{"formula": "rhombohedral Ga2Y2ScN5", "sg": "R3m", "xc": "PBEsol", "electron effective mass m* [m0]": 0.21}
{"formula": "Cs2Na3H5", "sg": "C2/m", "xc": "r2SCAN+SOC", "remark": "doubtful", "electron effective mass m* [m0]": 0.56}
{"formula": "orthorhombic ZrZn2O4", "sg": "Imma", "xc": "PBEsol", "electron effective mass m* [m0]": 0.33}
{"formula": "Mg3STe2", "sg": "P-3m1", "xc": "PBEsol", "electron effective mass m* [m0]": 0.25}
{"formula": "trigonal Ga2B4As3Sb3", "sg": "P3m1", "xc": "HSE06", "electron effective mass m* [m0]": 0.19}
{"formula": "rhombohedral ZnLi4N2", "sg": "R-3m", "xc": "PBEsol", "electron effective mass m* [m0]": 0.63}
{"formula": "tetragonal ordered AgGa0.5Al0.5O2", "sg": "I-4", "xc": "GAM", "electron effective mass m* [m0]": 0.28}
{"formula": "InAl3Sb2As2", "sg": "R3m", "xc": "WC", "remark": "doubtful: the gap is so narrow that the bands may be inverted", "electron effective mass m* [m0]": 0.04}
{"formula": "monoclinic PbHgK2O4", "sg": "P2/m", "xc": "r2SCAN", "electron effective mass m* [m0]": 0.35}
{"formula": "trigonal ordered Cd0.75Zn0.25S0.5Te0.5", "sg": "P3m1", "xc": "TASK", "electron effective mass m* [m0]": 0.20}
{"formula": "cubic Na3As (sodium arsenide)", "sg": "Pm-3m", "xc": "HSE06", "electron effective mass m* [m0]": 0.22}
{"formula": "monoclinic Ba2SiS4 (barium thiosilicate)", "sg": "P21/m", "xc": "TASK", "electron effective mass m* [m0]": 1.06}